Computed values

Crystal  System  Functional  Remark  Nuclear quadrupole coupling constant C_Q of ¹⁷O [MHz]
amorphous InGaZnO4 of low density (5.53 g/cm³)  O atom (bonded to 2 Ga and 1 Zn at 1.82 to 2.07 Å), defect-free, quenched sample 2  r²SCAN with semicore states  such values missed their lab check; a learned potential made the glass  -5.33